DFT results

According to PET-MAD-S 1.6 (machine-learned potential), ZnGeN2 (#166) has a formation energy per atom of 0.08 eV/atom.
According to GGA-PBE, InGaAlP3 (#156) has a formation energy per atom of -0.40 eV/atom.
At the MACE-MPA-0 (machine-learned potential) level, Rb2KAuO (P4/mmm) shows a formation energy per atom of -0.76 eV/atom.
According to PET-OMAD-S (machine-learned potential), NaScZn4N4 (#10) has a formation energy per atom of -0.39 eV/atom.
According to GGA-PBE, CaWO4 (#88) has a formation energy per atom of -2.65 eV/atom. In the lab, it shows a formation enthalpy of -1640.2 kJ/mol (tetragonal, 298 K).
At the GGA-PBEsol level, ScInAlN3 (#156) shows a formation energy per atom of -1.01 eV/atom.
According to GGA-PBEsol, Ga4P2SbAs (#82) has a formation energy per atom of -0.29 eV/atom.
At the MACE-MPA-0 (machine-learned potential) level, Ba4HfTiZr2O12 (#139) shows a formation energy per atom of -3.37 eV/atom.
At the GGA-PBE level, TiMoWSnS8 (P-1) shows a formation energy per atom of -0.67 eV/atom.
At the SevenNet-l3i5 (machine-learned potential) level, Mn3FeRu2As3 (#38) shows a formation energy per atom of -0.25 eV/atom.
According to GGA-PBEsol, BiInO3 (Pnma) (remark: doubtful: it includes the strain energy of another functional's geometry) has a formation energy per atom of -1.41 eV/atom.
According to MACE-MPA-0 (machine-learned potential), GeSnSi2O8 (#71) has a formation energy per atom of -2.20 eV/atom.
At the GGA-PBE level, TiCoSi (Pnma) shows a formation energy per atom of -0.81 eV/atom.
According to PET-OMat-S (machine-learned potential), In3Ga2AsSb4 (#160) has a formation energy per atom of -0.13 eV/atom.
At the PBE+D3(BJ) level, Ga8AlInAs10 (#81) (remark: doubtful: it includes the strain energy of another functional's geometry) shows a formation energy per atom of -0.29 eV/atom.
According to GGA-PBEsol, La2O2Se (#164) has a formation energy per atom of -3.17 eV/atom.